We ran EV93 on a (100) slab of LaRu2GeN [Cmcm, no. 63] (thickness t = 3.9 Å) and found that its E_vac − E_F is 3.31 eV.
When the (110) surface of FePd2Cu [P4/mmm] (7.7 Å film) is calculated with r²SCAN, the E_vac − E_F is 4.67 eV.
We ran HISS on a (010) slab of V5Ru6Zn [Cmmm, no. 65] (thickness t = 6.3 Å) and found that its E_vac − E_F is 5.08 eV.
When a (110) slab of HfNbMnCo [F-43m, no. 216] (thickness t = 6.5 Å) is calculated with GGA-PBEsol, the E_vac − E_F is 4.35 eV.